Computed values

The gallium–vacancy pair moving on the aluminum sublattice in α-aluminum(III) oxide (path: the lowest for long-range travel, charge -3) was studied in r²SCAN (remark: a rival form or path lies close; not checked against measurements), where its migration barrier at a hydrostatic volumetric strain of -1.5% equals 2.465 eV, its migration barrier at a hydrostatic volumetric strain of +1.5% equals 2.210 eV, its migration energy at -2% biaxial strain in the (001) plane equals 2.337 eV, its migration energy at +2% biaxial strain in the (001) plane equals 2.239 eV, its activation energy for migration in the most favorable orientation, uniaxially stressed along [100] to -1% strain equals 2.289 eV and its activation energy for migration in the most favorable orientation, uniaxially stressed along [100] to +1% strain equals 2.292 eV.